Computed values

Formula	Method	Remark	AR [fΩ m²]	Average electron reflection coefficient [%]	Landauer conductance divided by cross-sectional area [×10¹⁵ S/m²]
Σ83 (119)[1-10] symmetric tilt grain boundary in rock-salt TiC	LAK + Landauer transport	the same calculation in r2SCAN missed its lab check on pure metals' clean boundaries; a lower structure may exist	7.67	70.5	0.09190
(11-25) twin boundary of TaN with the WC structure	r2SCAN + Landauer transport	this method missed its lab check on pure metals' clean boundaries; sensitive to the cell, as the crystal has few channels	185	82.3	0.004455